Calculated properties

r²SCAN+SOC predicts that neutral H in an interstitial position (H_{i}) in LaY4Se5 (R-3m) (supercell size: 30 atoms) has an electronic density of states near the Fermi level (within about 0.4 eV) of 0.462 states/eV per atom.
HISS predicts that an isolated sheet of TaNi2Te3 (P21/m) (2 layers thick) has a theoretical band gap Eg of 0.00 eV.
PET-MAD-S 1.6 (machine-learned potential) gives the (100) surface plane of RbAu2PSe4 (I222) (12.8 Å thick) a surface energy per unit area of 0.26 J m-2.
r2SCAN meta-GGA gives ScCoNiGe2 (I-4m2) an electronic density of states near the Fermi level (within about 0.4 eV) of 0.472 states/eV per atom, a spin polarisation in the vicinity of the Fermi level of 8.26 % and a largest atomic spin magnetic moment of 1.104 μ_B.
DFT (PBEsol) predicts that Rh on the Sn site (RhSn) in Au5Sn (R32) (on 1 of 4 sublattice sites) has an electronic density of states near the Fermi level (within about 0.4 eV) of 0.381 states/eV per atom.
HISS gives the (010) surface plane of Cu2SnS3 (Fdd2) (17.1 Å thick) (remark: doubtful: it includes the strain energy of another functional's geometry) a surface energy per unit area of 0.50 J m-2.
r2SCAN meta-GGA predicts that Ru on the Si site (RuSi) (4-fold site) in benitoite-type BaSi4O9 (on 1 of 8 sublattice sites) has a substitution energy of 7.50 eV.
r2SCAN meta-GGA gives a neutral Al vacancy in Ti3AlO (Cmcm) (30-atom cell) an average outward movement of the atoms coordinating the defect site of -0.009 Å and a maximum displacement of a host atom from its unrelaxed position of 0.053 Å.
rMS-RPBEl predicts that a slab model of the (010) surface of Ru2PtGa3 (roughly 13 Å in thickness, a {110} face of the cubic parent, outermost ruthenium substituted with iron) has an electron work function of 4.42 eV.
PET-OMat-S (machine-learned potential) predicts that W on the Pt site (WPt) in Cu3Au-type PtNi3 (on 1 of 8 sublattice sites) has a substitution energy of 0.04 eV.
DFT (PBEsol) gives the (010) surface plane of MgHg2SSe2 (Cmc21) (7.3 Å thick) a surface energy per unit area of 0.28 J m-2.
HSE06 hybrid DFT predicts that Li2BaGeO4 (I-42m) (remark: doubtful) has a hole eff. mass (directional harmonic avg.) of 1.160 m0.
v2-sregTM predicts that SrFeRhAs2 (I-4m2) has an electronic density of states near the Fermi level (within about 0.2 eV) of 0.450 states/eV per atom.
CAM-B3LYP gives S on the Cl site (SCl) (site 2 of 2) in RbCl (R3m) (S doping level: 7.14%) (remark: doubtful) a theoretical largest gap near EF of 5.305 eV. As measured, undoped RbCl (NaCl type, Fm-3m) has a band gap of 8.2 eV.
r2SCAN meta-GGA predicts that the (110) surface plane of Ta2WCu (P4/mmm) (11.5 Å thick) has an electron work function of 4.85 eV.
r²SCAN+rVV10 predicts that PdCrO4 (I41md) (remark: doubtful: it includes the strain energy of another functional's geometry) has a formation energy of -1.35 eV/atom.
HSE06 hybrid DFT gives Si on the P site (SiP) in GaAl2PSb2 (Cm) (on 1 of 6 sublattice sites) (remark: doubtful: it includes the strain energy of another functional's geometry) a substitution energy of 2.08 eV.
HSE06 hybrid DFT gives ZrVO4F (C2/m) an average volume per atom of 13.4 Å³ per atom.
HSE06 hybrid DFT predicts that the neutral Sn vacancy (VSn) (4-fold site) in MgZnSnO4 (Cm) (supercell size: 28 atoms) has a theoretical largest gap near EF of 0.570 eV, a theoretical energy gap between occupied and unoccupied states of 0.000 eV, a net spin magnetisation per cell of 4 μ_B and a largest atomic spin magnetic moment of 0.726 μ_B.
DFT-LDA predicts that the (010) surface plane of W2GeSi3 (Immm) (11.9 Å thick) has an electronic density of states near the Fermi level (within about 0.2 eV) of 0.512 states/eV per atom.
r2SCAN meta-GGA predicts that Sc substituting for Ti in Ti2Nb3Ge3 (P63/mcm) (1 in 8) has a lattice constant a of 7.640 Å and an avg. dopant–NN distance (8 neighbors) of 2.700 Å.
HSE06 hybrid DFT gives the (101) surface plane of ZrV2Ga4 (I4/mmm) (4.0 Å thick) an electron work function of 4.61 eV.
HSE06+D3(BJ) predicts that neutral O in an interstitial position (O_{i}) in Hf5S2Se6Te2 (P3m1) (supercell size: 45 atoms) (remark: doubtful: the average over energy may be far from the value at the Fermi level itself, and can even change the other way) has an electronic density of states near the Fermi level (within about 0.4 eV) of 0.116 states/eV per atom.
HSE06 hybrid DFT gives Pb on the Al site (PbAl) (site 2 of 2) in Ga3Al4N7 (C2/m) (on 1 of 16 sublattice sites) a theoretical largest gap near EF of 2.198 eV and a theoretical energy gap between occupied and unoccupied states of 0.000 eV.